First-principles data

wurtzite Al₀.₇₅Sc₀.₂₅N in which Mg replaces 12.5% of the cations and 4.17% of the N sites are left vacant for charge compensation, 0 GPa, one Al₃₀Sc₁₂Mg₆N₄₆ quasirandom supercell, lowest of the unconstrained ferroelectric switching paths found, 48 formula units by r²SCAN+rVV10 (remark: not checked against measurements) => polarization reversal barrier 34.0 meV per formula unit
polar orthorhombic (Pca21) ZrO2 with Y on 6.25% of the cation sites and compensating vacancies on 1.56% of the O sites, (001) film at -1% biaxial strain, one quasi-random Zr30Y2O63 cell, uniform polarization reversal with the polar and spacer layers swapping roles by DFT (LDA) (remark: not checked against measurements) => polarization reversal barrier 30.1 meV per formula unit, energy of the switched state relative to the initial state, with the dopant sites unchanged 20.3 meV per formula unit, ½ΔP on switching, c-axis component 51.7 μC/cm2
polar orthorhombic (Pca21) HfO2 with Lu on 6.25% of the cation sites and Nb on 6.25% of the cation sites, stress-free, one quasi-random Hf28Lu2Nb2O64 cell, uniform polarization reversal through the tetragonal structure by DFT (LDA) (remark: not checked against measurements) => polarization reversal barrier 66.7 meV per formula unit, energy of the switched state relative to the initial state, with the dopant sites unchanged -2.2 meV per formula unit, ½ΔP on switching, c-axis component 57.1 μC/cm2
lanthanum- and scandium-doped Pca2_1 HfO₂ with the two dopants on 3.12% and 3.12% of the cation sites respectively and 1.56% of the O sites vacant for charge compensation, σ = 0, Hf₃₀LaScO₆₃ SQS (one configuration), homogeneous P reversal through Pbcm, O anions traversing the metal planes by HSE06 on r²SCAN+rVV10 geometries (remark: not checked against measurements) => polarization reversal barrier 183.9 meV per formula unit
Hf₀.₅Zr₀.₅O₂ (polar orthorhombic Pca2₁) doped with Yb on 6.25% of the cation sublattice and charge-balanced by vacancies on 1.56% of O sites, 0 GPa, one Hf₁₅Zr₁₅Yb₂O₆₃ quasirandom supercell, lowest of the unconstrained ferroelectric switching paths found, 32 formula units by DFT (LDA) (remark: not checked against measurements) => polarization reversal barrier 34.0 meV per formula unit
polar orthorhombic (Pca21) ZrO2 with uncompensated vacancies on 3.12% of the O sites, stress-free, Zr32O62 cell, uniform polarization reversal with oxygen crossing the cation planes, through Pbcm by HSE06 on r²SCAN+rVV10 geometries (remark: not checked against measurements) => polarization reversal barrier 147.0 meV per formula unit
Sc-doped polar orthorhombic (Pca2_1) Hf₀.₅Zr₀.₅O₂ with Sc on 6.25% of cation sites, compensating vacancies on 1.56% and uncompensated vacancies on 3.12% of the O sites, σ = 0, Hf₁₅Zr₁₅Sc₂O₆₁ SQS (one configuration), homogeneous P reversal through Pbcm, O anions traversing the metal planes by HSE06 on r²SCAN+rVV10 geometries (remark: not checked against measurements) => polarization reversal barrier 180.2 meV per formula unit
polar Pca2₁ phase of Hf₀.₅Zr₀.₅O₂ with 6.25 cat.% Ce, Hf₁₅Zr₁₅Ce₂O₆₄ SQS (one configuration), (001) film strained biaxially by +1%, collective polarization reversal, anions crossing the cation planes, Pbcm-mediated by HSE06 on r²SCAN+rVV10 geometries (remark: not checked against measurements) => polarization reversal barrier 186.5 meV per formula unit
wz-GaN:Sc (16.7 at.% of cations) with Sc in unbroken [0001] columns, stress-free conditions, Ga₄₀Sc₈N₄₈ computational cell, 48 formula units reversing polarization by the lowest-barrier unconstrained path located by r²SCAN+rVV10 (remark: not checked against measurements) => polarization reversal barrier 101.3 meV per formula unit
GaN (wurtzite), Sc content 8.33% of cation sites, 0 GPa, one Ga₄₄Sc₄N₄₈ quasirandom supercell, lowest of the unconstrained ferroelectric switching paths found, 48 formula units by DFT (PBEsol) (remark: not checked against measurements) => polarization reversal barrier 102.0 meV per formula unit
HfO₂ (polar orthorhombic Pca2₁) doped with In on 6.25% of the cation sublattice and charge-balanced by vacancies on 1.56% of O sites, 0 GPa, one Hf₃₀In₂O₆₃ quasirandom supercell, lowest of the unconstrained ferroelectric switching paths found, 32 formula units by HSE06 on r²SCAN+rVV10 geometries (remark: not checked against measurements) => polarization reversal barrier 53.5 meV per formula unit
ZrO₂ (polar orthorhombic Pca2₁) doped with Ba on 3.12% of the cation sublattice and charge-balanced by vacancies on 1.56% of O sites, film orientation (001), biaxial strain 0%, one Zr₃₁BaO₆₃ SQS, switching path: uniform, polar ↔ spacer layer swap by HSE06 on r²SCAN+rVV10 geometries (remark: not checked against measurements) => polarization reversal barrier 49.1 meV per formula unit